We ran optB88-vdW//rev-vdW-DF2 on the reaction Ru(Me-amd)2(CO)2* → Ru(CH3NC(CH3)NCH2)(Me-amd)(CO)2* + H* on Ru(0001) precovered with 5.0 H per nm² (1.59 nm² cell, Me-amd: N,N'-dimethylacetamidinate) (remark: the same calculation in rev-vdW-DF2 missed its lab check on clean surfaces' barriers; the search may have missed a lower arrangement of the layer) and found that its energy barrier for the surface reaction from the adsorbed initial state is 0.52 eV and its apparent activation barrier, referenced to the gas-phase reactant is -3.91 eV. We ran r2SCAN+rVV10//rev-vdW-DF2 on H elimination from cyclo[CH2CHCHCHCHCH]* to give C6H6* and H* on the (100) facet of Ir (remark: the same calculation in rev-vdW-DF2 missed its lab check) and found that its energy barrier for the surface reaction from the adsorbed initial state is 0.56 eV. We ran optB88-vdW//rev-vdW-DF2 on the reaction MoCp(CO)2(NO)* → Mo(CO)2(NO)* + (Cp)* on Mo(110) precovered with 9.1 NH per nm² (1.75 nm² cell) (remark: the same calculation in rev-vdW-DF2 missed its lab check on clean surfaces' barriers; the layer has a lower arrangement that the search missed; the layer rearranges into a higher form than its reference, and a lower one may exist; a lower path may have been missed; DFT didn't follow the whole path) and found that its energy barrier for the surface reaction from the adsorbed initial state is 4.00 eV and its apparent activation barrier, referenced to the gas-phase reactant is -1.00 eV.